Calculated properties

| Crystal | Space group | Theory | DMC atomization energy per atom [eV per atom] | observed |
|---|---|---|---|---|
| Ba2 H1 I1 O1 | P3m1, No. 156 | diffusion Monte Carlo on cohesion (with LDA's fixed nodes) | 4.04 | - |
| Al2 As2 O7 Sr1 | R32, No. 155 | diffusion Monte Carlo on cohesion (with LDA's fixed nodes) | 5.41 | - |
| Sr(OH)Cl (strontium hydroxide chloride) | P63mc, No. 186 | diffusion Monte Carlo on cohesion (with LDA's fixed nodes) | 4.41 | - |
| zinc-blende aluminium arsenide | F-43m, No. 216 | diffusion Monte Carlo on cohesion (with LDA's fixed nodes) | 3.83 | cohesive energy = 178 kcal/mol |
| Cs1 Se4 | P21/c, No. 14 | diffusion Monte Carlo on cohesion (with LDA's fixed nodes) | 2.617 | - |
| Ca5 H2 O6 | P-3m1, No. 164 | diffusion Monte Carlo on cohesion (with LDA's fixed nodes) | 5.12 | - |
| cubic potassium hexahydridosilicate | - | diffusion Monte Carlo on cohesion (with LDA's fixed nodes) | 2.57 | - |
| S1 Se2 Zr1 | P21/m, No. 11 | diffusion Monte Carlo on cohesion (with LDA's fixed nodes) | 4.87 | - |
| B1 F1 Mg2 O3 | Pnma, No. 62 | diffusion Monte Carlo on cohesion (with LDA's fixed nodes) | 5.74 | - |
| β-disodium disulfide | P63/mmc, No. 194 | diffusion Monte Carlo on cohesion (with LDA's fixed nodes) | 3.06 | - |
| Se5 Te1 | C2, No. 5 | diffusion Monte Carlo on cohesion (with LDA's fixed nodes) | 2.436 | - |
| Ba1 Mg2 S3 | Immm, No. 71 | diffusion Monte Carlo on cohesion (with LDA's fixed nodes) | 4.23 | - |
| LiCaPO4 | P61 | diffusion Monte Carlo on cohesion (with LDA's fixed nodes) | 5.51 | - |
| K1 Li2 Sb1 | Fm-3m, No. 225 | diffusion Monte Carlo on cohesion (with LDA's fixed nodes) | 2.31 | - |
| Ca1 P1 Rb1 S4 | P21/m, No. 11 | diffusion Monte Carlo on cohesion (with LDA's fixed nodes) | 3.85 | - |
| Cl1 O1 Rb3 | Pnma, No. 62 | diffusion Monte Carlo on cohesion (with LDA's fixed nodes) | 2.88 | - |
| MgCN2 (magnesium carbodiimide) | R-3m, No. 166 | diffusion Monte Carlo on cohesion (with LDA's fixed nodes) | 5.433 | - |
| Sr3(AsO4)2 (strontium orthoarsenate) | R-3m, No. 166 | diffusion Monte Carlo on cohesion (with LDA's fixed nodes) | 5.13 | - |
| Al1 Cl4 Sb2 Se2 | P-1, No. 2 | diffusion Monte Carlo on cohesion (with LDA's fixed nodes) | 3.22 | - |
| BaS2 (barium disulfide) | C2/c, No. 15 | diffusion Monte Carlo on cohesion (with LDA's fixed nodes) | 4.24 | - |
| topaz (Al2SiO4F2) | - | diffusion Monte Carlo on cohesion (with LDA's fixed nodes) | 6.20 | - |
| AlSiCN | Pmc21 | diffusion Monte Carlo on cohesion (with LDA's fixed nodes) | 5.96 | - |
| Ca3 Li4 N6 Si2 | C2/m, No. 12 | diffusion Monte Carlo on cohesion (with LDA's fixed nodes) | 4.52 | - |
| Al2 O7 Sb2 Sr1 | R-3, No. 148 | diffusion Monte Carlo on cohesion (with LDA's fixed nodes) | 5.34 | - |